Simulation summary

## Al4As3In2P3 (P3m1)
r2SCAN meta-GGA results
volume per atom: 23.4 Å³/atom